Computed values

crystal & space group & case & theory & remark & ΔE$_{f}$ [eV/atom] \\
\hline
WBC & P2/m & 1 + 1 superlattice & PET-OMAD-S (machine-learned potential) & - & 0.01 \\
TaVSi$_{4}$ & #123 & SL with (m, n) = (1, 1) & BLYP & doubtful: it includes the strain energy of another functional's geometry & 0.00 \\
VMoWSi$_{3}$C$_{6}$ & #156 & SL with (m, n) = (1, 1) & LDA & doubtful: it includes the strain energy of another functional's geometry & 0.21 \\
tetragonal LaVO$_{4}$ & - & - & LAK & doubtful: it includes the strain energy of another functional's geometry & -3.39 \\